{"formula": "Ca₂MgGa₃Al₄", "sg": "P4̄m2, tetragonal", "case": "neutral calcium-site vacancy, 30-atom supercell", "xc": "DFT-PBEsol", "density of states within about 0.4 eV of the Fermi level [states/eV per atom]": 0.282}
{"formula": "Zr₄GaSnC₂", "sg": "P6̄m2, hexagonal", "case": "neutral antisite tin on the gallium sublattice, 32-atom supercell", "xc": "DFT-HSE06", "density of states within about 0.4 eV of the Fermi level [states/eV per atom]": 0.267}
{"formula": "cubic perovskite BaMoO3", "sg": "Pm-3m", "xc": "DFT-PBEsol", "density of states within about 0.4 eV of the Fermi level [states/eV per atom]": 0.395}
{"formula": "Y₈ON₃", "sg": "C222, orthorhombic", "xc": "DFT (LDA)", "density of states within about 0.4 eV of the Fermi level [states/eV per atom]": 0.836}
{"formula": "In₄Sn₂GaBi", "sg": "P4̄m2, tetragonal", "xc": "PBEsol+D3", "density of states within about 0.4 eV of the Fermi level [states/eV per atom]": 0.498}
{"formula": "ScFe₄Ga₄Al₄", "sg": "I4/mmm, tetragonal", "case": "thallium incorporated on the aluminum sublattice, doped with 25% thallium", "xc": "DFT-PBEsol", "density of states within about 0.4 eV of the Fermi level [states/eV per atom]": 0.593, "spin polarisation near the Fermi level [%]": -30.47, "net spin moment of the cell [μB]": 5.424, "largest spin moment on one atom [μB]": 1.474}
{"formula": "La₂MnIr₃", "sg": "R3̄m, rhombohedral", "xc": "optB86b-vdW", "density of states within about 0.4 eV of the Fermi level [states/eV per atom]": 0.714, "spin polarisation near the Fermi level [%]": -9.34, "largest spin moment on one atom [μB]": 2.883}
{"formula": "Ba₂SrGa", "sg": "P4/mmm, tetragonal", "case": "potassium incorporated on the barium sublattice, sublattice concentration 1/16", "xc": "r²SCAN+SOC", "density of states within about 0.4 eV of the Fermi level [states/eV per atom]": 0.957}
{"formula": "SrMg₂Ag₉", "sg": "C2/m, monoclinic", "case": "cadmium incorporated on the silver sublattice (site 1 of 3), sublattice concentration 1/27", "xc": "DFT-HSE06", "density of states within about 0.4 eV of the Fermi level [states/eV per atom]": 0.290}
{"formula": "CsHg", "sg": "P-1", "case": "Al substituting for Hg (7-fold site), 1 in 16", "xc": "DFT-HSE06", "density of states within about 0.4 eV of the Fermi level [states/eV per atom]": 0.597}
{"formula": "MgPt₆Sn", "sg": "P4/mmm, tetragonal", "case": "neutral antisite magnesium on the tin sublattice, 32-atom supercell", "xc": "DFT-r2SCAN", "density of states within about 0.4 eV of the Fermi level [states/eV per atom]": 0.638}
{"formula": "Nb₂MoRu", "sg": "P4/mmm, tetragonal", "xc": "HSEsol", "density of states within about 0.4 eV of the Fermi level [states/eV per atom]": 0.318}
{"formula": "Pd₃C", "sg": "P6₃22, hexagonal", "xc": "WC", "density of states within about 0.4 eV of the Fermi level [states/eV per atom]": 0.441}
{"formula": "La₅Pd₂Ga", "sg": "Fmmm, orthorhombic", "xc": "DFT-HSE06", "density of states within about 0.4 eV of the Fermi level [states/eV per atom]": 0.818}
{"formula": "Ti2S2SeTe", "sg": "Pm", "xc": "vdW-DF", "density of states within about 0.4 eV of the Fermi level [states/eV per atom]": 0.652}
{"formula": "Ta₄Cr₃", "sg": "P6/mmm, hexagonal", "xc": "MS0", "density of states within about 0.4 eV of the Fermi level [states/eV per atom]": 0.824}
{"formula": "Ca₃ZnIn₄N₄", "sg": "I4mm, tetragonal", "xc": "DFT-r2SCAN", "remark": "doubtful", "density of states within about 0.4 eV of the Fermi level [states/eV per atom]": 0.101}
{"formula": "Sc₂SbBi", "sg": "P6₃/mmc, hexagonal", "case": "yttrium incorporated on the scandium sublattice, sublattice concentration 1/16", "xc": "DFT-PBEsol", "remark": "doubtful", "density of states within about 0.4 eV of the Fermi level [states/eV per atom]": 0.282}
{"formula": "HfTaGe", "sg": "I4/mmm, tetragonal", "case": "zirconium incorporated on the hafnium sublattice, doped with 10% zirconium", "xc": "HSEsol", "density of states within about 0.4 eV of the Fermi level [states/eV per atom]": 0.338}
{"formula": "Ti₂Ta₂Pt₄Al₃Cu₅", "sg": "Fmm2, orthorhombic", "xc": "SCAN+rVV10", "density of states within about 0.4 eV of the Fermi level [states/eV per atom]": 0.456}
{"formula": "HfZr₂NbTe₈", "sg": "P1̄, triclinic", "xc": "r²SCAN+D3(BJ)", "density of states within about 0.4 eV of the Fermi level [states/eV per atom]": 0.414}
{"formula": "Ti₁₂NiAl₃", "sg": "P4/mmm, tetragonal", "case": "germanium incorporated on the aluminum sublattice (site 2 of 2), sublattice concentration 1/6", "xc": "DFT-r2SCAN", "density of states within about 0.4 eV of the Fermi level [states/eV per atom]": 1.161}
{"formula": "Ce₄Rh₁₂Si", "sg": "Im3̄m, cubic", "xc": "DFT (LDA)", "density of states within about 0.4 eV of the Fermi level [states/eV per atom]": 0.988}
{"formula": "Ta₂Mo₃CrC₆", "sg": "P3m1, trigonal", "case": "neutral tantalum-site vacancy (site 1 of 2), 48-atom supercell", "xc": "DFT-HSE06", "density of states within about 0.4 eV of the Fermi level [states/eV per atom]": 0.288}
{"formula": "TiTaWMo", "sg": "F4̄3m, cubic", "case": "neutral molybdenum-site vacancy, 32-atom supercell", "xc": "HISS", "density of states within about 0.4 eV of the Fermi level [states/eV per atom]": 0.984}
{"formula": "Hf3Ge2", "sg": "P4/mbm", "case": "Ir substituting for Ge, 1 in 12", "xc": "rev-vdW-DF2", "density of states within about 0.4 eV of the Fermi level [states/eV per atom]": 0.666}
{"formula": "Mn₄FeNi₁₅", "sg": "P4/mmm, tetragonal", "case": "aluminum incorporated on the nickel sublattice (site 1 of 6), doped with 6.67% aluminum", "xc": "EV93", "density of states within about 0.4 eV of the Fermi level [states/eV per atom]": 0.874, "spin polarisation near the Fermi level [%]": -13.88, "net spin moment of the cell [μB]": 24.13, "largest spin moment on one atom [μB]": 3.367}
{"formula": "LaYAg₂", "sg": "Fm3̄m, cubic", "case": "lithium incorporated on the silver sublattice, sublattice concentration 1/16", "xc": "r²SCAN+D3(BJ)-ATM", "density of states within about 0.4 eV of the Fermi level [states/eV per atom]": 0.851}
{"formula": "TiNbV₄", "sg": "F4̄3m, cubic", "case": "tungsten incorporated on the niobium sublattice, sublattice concentration 1/4", "xc": "BLYP", "density of states within about 0.4 eV of the Fermi level [states/eV per atom]": 1.488}
{"formula": "Mg₁₄GaSn", "sg": "P6̄m2, hexagonal", "case": "neutral nitrogen in an interstitial position, 32-atom supercell", "xc": "DFT-r2SCAN", "density of states within about 0.4 eV of the Fermi level [states/eV per atom]": 0.376}
{"formula": "La₄InTe₃", "sg": "I4/mmm, tetragonal", "xc": "DFT-r2SCAN", "density of states within about 0.4 eV of the Fermi level [states/eV per atom]": 0.453}
{"formula": "Sr₄Au₂N", "sg": "I4/mmm, tetragonal", "xc": "DFT-r2SCAN", "density of states within about 0.4 eV of the Fermi level [states/eV per atom]": 0.456}